Within optB88-vdW, CSi11 in P3m1 (remark: doubtful: it includes the strain energy of another functional's geometry) is found to have an enthalpy of formation of 0.17 eV per atom.
Within PET-OMat-S+D3(BJ) (machine-learned potential), AgCaTeCl in R-3m is found to have an enthalpy of formation of -1.42 eV per atom.
AlCu2Rh in F-43m was studied in DFT (LDA) (remark: doubtful: it includes the strain energy of another functional's geometry), where its enthalpy of formation equals -0.36 eV per atom.
Al3BP2As2 in Pmm2 was studied in DFT-PBEsol, where its enthalpy of formation equals -0.26 eV per atom.
Li3Nb4 in P6/mmm was studied in MACE-MPA-0 (machine-learned potential), where its enthalpy of formation equals 0.32 eV per atom.
Sc2CuAl3 in Cm was studied in MACE-MPA-0 (machine-learned potential), where its enthalpy of formation equals -0.45 eV per atom.
PtRhSi in F-43m was studied in MACE-MPA-0 (machine-learned potential), where its enthalpy of formation equals -0.81 eV per atom.
Within HSE06+D3(BJ), PtZrSe2Te2 in P3m1 is found to have an enthalpy of formation of -0.87 eV per atom.